{"compound": "amorphous SiO2 with 4.1 OH per nm²", "system": "Ta atom (in C10H31N5Ta; bonded to 5 N, and to O of the surface) of reacted Ta(NMe2)5 (turned into C10H31N5Ta (with H from the slab, on O)), coverage 0.69 per nm²", "method": "HSE06 ΔSCF on r²SCAN+rVV10 geometries", "remark": "its lab check passed, but had no case like this; one small patch, and a learned potential made the glass; the surface is metastable, as it has a lower form; its calibration, in a metal, may not carry over; other products may be lower; less sure for a transition metal in a compound", "EB(Ta 4f7/2) (adsorbate-free surface E_vac = 0, calibrated to one experimental line) [eV]": 29.96}
{"compound": "structurally distorted (100)-oriented cubic TaN with a bare surface", "system": "surface Ta atom (bonded to 5 N, and to O of the adsorbate; 0.6 Å below the adsorbate-free surface's top heavy atom; one of 2 alike) beside intact adsorbed HCOOH, θ = 0.65 nm⁻²", "method": "r²SCAN ΔSCF on r²SCAN+rVV10 geometries", "remark": "its lab check passed, but had no case like this; the thin slab distorts; the surface is metastable, as it has a lower form; the slab is probably too thin, so it may be 0.4 eV off; its calibration, in a metal, may not carry over; at best metastable, as a reacted form is lower", "Ta 4f7/2 core-level binding energy (CLBE, Fermi-level reference, aligned to one measured peak) [eV]": 23.87}
{"compound": "Ru(0001) with one hcp-bound O atom per four top-layer Ru atoms (2×2 periodicity)", "system": "Ta atom (bonded to 5 F, and to O of the surface) of intact adsorbed TaF5, θ = 0.99 nm⁻²", "method": "RPBE ΔSCF on r²SCAN+rVV10 geometries", "remark": "its lab check passed, but had no case like this; its calibration, in a metal, may not carry over; less sure for a transition metal in a compound", "Ta 4f7/2 core-level binding energy (CLBE, Fermi-level reference, aligned to one measured peak) [eV]": 26.19}
{"compound": "clean C54-TiSi₂(001)", "system": "Ta atom (in C8H24N4Ta; bonded to 4 N, and to 2 Si of the surface) of reacted Ta(NMe2)5 (split into C8H24N4Ta (on Si and Ti) and C2H6N (on Ti)), θ = 0.64 nm⁻²", "method": "r²SCAN ΔSCF on r²SCAN+rVV10 geometries", "remark": "its lab check passed, but had no case like this; the thin slab distorts; the surface is metastable, as it has a lower form; its calibration, in a metal, may not carry over; other products may be lower; less sure for a transition metal in a compound", "Ta 4f7/2 core-level binding energy (CLBE, Fermi-level reference, aligned to one measured peak) [eV]": 23.66}
{"compound": "pristine Ta(110)", "system": "surface Ta atom (bonded to 10 Ta, and to 2 Cl and Al of the adsorbate; 0.2 Å above the adsorbate-free surface's top heavy atom) beside reacted AlCl3 (split into Al (on Ta) and 3 × Cl (on Ta)), θ = 0.81 nm⁻²", "method": "r²SCAN ΔSCF on r²SCAN+rVV10 geometries", "remark": "its lab check passed, but had no case like this; other products may be lower", "Ta 4f7/2 core-level binding energy (CLBE, Fermi-level reference, aligned to one measured peak) [eV]": 22.42, "Ta 4f7/2 core-level shift with respect to the substrate line [eV]": 0.85, "initial-state contribution to the Ta 4f7/2 core-level shift relative to the substrate peak [eV]": 0.97, "final-state relaxation term in BE(Ta 4f7/2) − BE(substrate Ta 4f7/2) [eV]": -0.12}